{"compound": "α-cristobalite SiO2(101) with 4.9 Q³ silanols/nm²", "system": "N atom (in C4H15HfN2O3Si; bonded to 2 C and Si) of the adsorbed product of the step Hf-O-H* + SiH(NMe2)3 → Hf-O-SiH(NMe2)2* + HNMe2 (earlier: HfCl4 binds at O-H and loses Cl as HCl, then H2O replaces the grafted group's Cl with OH, releasing HCl (three times)), 0.61 nm⁻² coverage", "method": "PBEsol ΔSCF on r2SCAN+rVV10 geometries", "remark": "its lab check passed, but had no case like this; the product may have lower forms", "core-level N 1s binding energy (from the vacuum level of the adsorbate-free surface, calibrated to one measured line) [eV]": 404.42}
{"compound": "clean monoclinic HfO2(001) surface", "system": "N atom (bonded to 2 C, and to Hf of the surface) of intact adsorbed pyridine, 0.95 nm⁻² coverage", "method": "PBEsol ΔSCF on r2SCAN+rVV10 geometries", "remark": "its lab check passed, but had no case like this; the surface is metastable, as it has a lower form; a bond of the surface opens", "core-level N 1s binding energy (from the vacuum level of the adsorbate-free surface, calibrated to one measured line) [eV]": 405.81}
{"compound": "O-precovered Ru(0001) (0.25 ML, hcp sites, 2×2)", "system": "N atom (bonded to 2 C and Mo; N-C 1.46 Å, N-Mo 1.96 Å) of intact adsorbed Mo(NMe2)4, 0.99 nm⁻² coverage", "method": "r2SCAN ΔSCF on r2SCAN+rVV10 geometries", "remark": "its lab check passed, but had no case like this; partly dissociated, with a bond stretched by over 18%", "core-level N 1s binding energy (from the Fermi level, calibrated to one measured line) [eV]": 398.14}
{"compound": "β-Si3N4(10-10) with 4.5 NH2 and 4.5 NH per nm²", "system": "surface N atom (bonded to 3 Si; 2.4 Å below the surface's top heavy atom; one of 12 alike)", "method": "r2SCAN ΔSCF on r2SCAN+rVV10 geometries", "remark": "its lab check passed, but had no case like this", "core-level N 1s binding energy (from the vacuum level, calibrated to one measured line) [eV]": 401.51, "core-level N 1s binding-energy shift (relative to the substrate's own line) [eV]": 0.16, "initial-state part of the N 1s shift (relative to the substrate's own line) [eV]": 0.04, "final-state (screening) part of the N 1s shift (relative to the substrate's own line) [eV]": 0.12}
{"compound": "AlN(0001), with three F for every four top Al atoms", "method": "r2SCAN ΔSCF on r2SCAN+rVV10 geometries", "remark": "its lab check passed, but had no case like this; the slab has an unscreened polarization field", "core-level N 1s binding energy (interior line, about 5 Å deep, from the vacuum level, calibrated to one measured line) [eV]": 403.33}
{"compound": "bare TiN(100)", "system": "surface N atom (bonded to 5 Ti, and to Ta of the adsorbate; 0.1 Å above the adsorbate-free surface's top heavy atom) beside intact adsorbed TaCl5, coverage 0.86 per nm²", "method": "PBEsol ΔSCF on r2SCAN+rVV10 geometries", "remark": "its lab check passed, but had no case like this", "core-level N 1s binding energy (from the Fermi level, calibrated to one measured line) [eV]": 397.99, "core-level N 1s binding-energy shift (relative to the substrate's own line) [eV]": 0.56}
{"compound": "Ir(111) (clean surface)", "system": "N atom (in C9H17N2Zr; bonded to 2 C and Zr, and to Ir of the surface; one of 2 alike) of reacted ZrCp(NMe2)3 (split into C9H17N2Zr (on Ir) and C2H6N (on Ir)), 0.98 nm⁻² coverage", "method": "PBEsol ΔSCF on r2SCAN+rVV10 geometries", "remark": "its lab check passed, but had no case like this; other products may be lower", "core-level N 1s binding energy (from the Fermi level, calibrated to one measured line) [eV]": 398.82}
{"compound": "SiO2/Si(110) system with nitrogen incorporation", "system": "N atom (bonded to 3 Si at 1.72 to 1.75 Å; 0.0 Å from the defect's centre; 0.2 Å into the Si from the interface) at an N dangling bond (backed by two Si) (charge 0; spin moment 1 μB; 0.2 Å into the Si from the interface) in a stack", "method": "r2SCAN ΔSCF on HSE06 geometries", "remark": "atoms' shifts narrowly missed their lab check; one small model of the interface; the mean of any spin-split line; the defect has rebonded away from its first site", "core-level N 1s binding energy (from the valence band maximum of Si, calibrated to one measured line) [eV]": 397.11}
{"compound": "amorphous Al2O3 with 7.2 OH per nm²", "system": "N atom (bonded to 2 H and N, and to Al of the surface) of intact adsorbed N2H4, coverage 0.90 per nm²", "method": "HSE06 ΔSCF on r2SCAN+rVV10 geometries", "remark": "one small patch, and a learned potential made the glass; the surface is metastable, as it has a lower form", "core-level N 1s binding energy (from the vacuum level of the adsorbate-free surface, calibrated to one measured line) [eV]": 407.13}
{"compound": "clean Si(100)-p(2×2) with buckled dimers", "system": "N atom (bonded to 2 N) of intact adsorbed benzotriazole, 0.85 nm⁻² coverage", "method": "r2SCAN ΔSCF on r2SCAN+rVV10 geometries", "remark": "its lab check passed, but had no case like this; less sure, as electrons probably drifted into a level that the hole pulls down", "core-level N 1s binding energy (from the vacuum level of the adsorbate-free surface, calibrated to one measured line) [eV]": 405.46}
{"compound": "bare RuAl(110)", "system": "N atom (in C8H24N4Ta; bonded to 2 C and Ta; N-C 1.45 to 1.46 Å, N-Ta 2.01 Å) of reacted Ta(NMe2)5 (split into C8H24N4Ta (on Al and Ru), C2H5N (on Al and Ru) and H (on Ru)), coverage 1.00 per nm²", "method": "PBEsol ΔSCF on r2SCAN+rVV10 geometries", "remark": "its lab check passed, but had no case like this; other products may be lower", "core-level N 1s binding energy (from the Fermi level, calibrated to one measured line) [eV]": 398.54}
{"compound": "dimerized (100) surface of Si0.5Ge0.5 with (2×1) periodicity and one hydrogen atom adsorbed on each dimer atom", "system": "N atom (in N2, which has no bond to the surface; bonded to N; one of 2 alike) of reacted N2O (split into N2 (with no bond to the surface) and O (on Si)), 0.82 nm⁻² coverage", "method": "HSE06 ΔSCF on r2SCAN+rVV10 geometries", "remark": "one random arrangement of the alloy; other products may be lower; less sure, as electrons probably drifted into a level that the hole pulls down; a charge-transfer final state, so the main line may lie higher", "core-level N 1s binding energy (from the vacuum level of the adsorbate-free surface, calibrated to one measured line) [eV]": 406.28}